DFT results

PET-OMat-S+D3(BJ) (machine-learned potential) predicts that the Fe_Zn defect in stannite-type Cu2ZnGeSe4 (1 in 4) has a substitution energy of 1.01 eV.
N12-SX predicts that the ordered Sn0.25Si0.75 (010) surface [Imm2, #44] (13.2 Å film, hydrogen-capped) has a calculated bandgap energy of 1.04 eV.
HSEsol predicts that the Ga_Si defect in Cu7Si [Fm-3m, #225] (1 in 4) has a density of electronic states g(E) within roughly 0.4 eV on either side of the Fermi level of 0.199 states/eV per atom.
r²SCAN predicts that Sr4Ca4Mg3Ag [P1, #1] has a density of electronic states g(E) within roughly 0.4 eV on either side of the Fermi level of 0.972 states/eV per atom.
GGA-PBEsol gives the YRuRhSn (110) surface [F-43m, #216] (9.2 Å film) a density of electronic states g(E) within roughly 0.2 eV on either side of the Fermi level of 0.609 states/eV per atom.
TASK gives Pd3AgCu4In4 [P3m1, #156] a density of electronic states g(E) within roughly 0.4 eV on either side of the Fermi level of 0.300 states/eV per atom.
GGA-PBEsol predicts that W2Ru5Cu [Amm2, #38] has a V/N of 13.6 Å³ per atom.
r²SCAN predicts that the Tl_In defect in InGaAl4Sb6 [Pm, #6] (1 in 4) has a substitution energy of 0.75 eV.
GGA-PBEsol predicts that the neutral As_In defect in InAlAsSb [P3m1, #156] (36-atom cell, from the pure elements) has an energy of formation of 1.43 eV.
HSE predicts that the neutral Vac_Sr defect (site 1 of 2) in Sr3Fe2GaO9 [P-3m1, #164] (45-atom cell, from the pure elements) (remark: doubtful: it includes the strain energy of another functional's geometry) has an energy of formation of 10.03 eV.
r²SCAN gives a neutral vanadium-on-Sn antisite defect (10-fold site) in ZrV6Sn4 [C2/m, #12] (33-atom cell, from the pure elements) an energy of formation of 1.58 eV.
SCAN0 gives the neutral Vac_O defect (2-fold site) in Ba3MnGe2O8 [P-3m1, #164] (28-atom cell) a calculated widest band gap in the vicinity of the Fermi level of 4.471 eV, a calculated HOMO-LUMO gap of 4.471 eV, a net magnetic moment of the simulation cell (spin only) of 10 μB and a largest atomic spin magnetic moment of 4.606 μB.
HSE gives the Cl_C defect in Hf6CN [P-31c, #163] (25% Cl) a density of electronic states g(E) within roughly 0.4 eV on either side of the Fermi level of 0.419 states/eV per atom.
PET-OMat-S (machine-learned potential) predicts that the RbAgF2 (10-10) surface [R-3m, #166] (3.5 Å film) has a specific surface energy of 0.18 J m-2.
SevenNet-0 (machine-learned potential) gives La3B2N4 [Immm, #71] a ΔHf of -1.39 eV atom⁻¹.
GGA-PBEsol gives Mg5Ni [P4/mmm, #123] a V/N of 19.3 Å³ per atom.
LDA predicts that the TiPo (10-10) surface [P6_3/mmc, #194] (6.4 Å film) has an E_vac − EF of 3.92 eV.
GGA-PBEsol gives the CoPd3 (11-20) surface [R-3m, #166] (5.4 Å film) a specific surface energy of 2.03 J m-2.
LDA predicts that MoSi2-type Cr2Al (remark: doubtful: the average over energy may be far from the value at the Fermi level itself, and can even change the other way) has a density of electronic states g(E) within roughly 0.4 eV on either side of the Fermi level of 0.800 states/eV per atom.
HSE gives the neutral B_i defect in SrZnB2O5 [C2, #5] (27-atom cell) (remark: doubtful) a calculated widest band gap in the vicinity of the Fermi level of 1.715 eV.
SOGGA gives Cu2ZnCl4 [I-42m, #121] (remark: doubtful) an average high-frequency dielectric constant of 3.916 and a direction-averaged n(0) of 1.979.
GGA-PBEsol gives AgAl [Pm-3m, #221] (remark: doubtful) a density of electronic states g(E) within roughly 0.4 eV on either side of the Fermi level of 0.453 states/eV per atom.
r2SCAN+rVV10 predicts that the perovskite ScVO3 (001) surface (7.5 Å film) has a specific surface energy of 1.90 J m-2.
HISS gives the neutral Vac_O defect in a sheet of CaOCl (24-atom cell) an EA of 2.79 eV.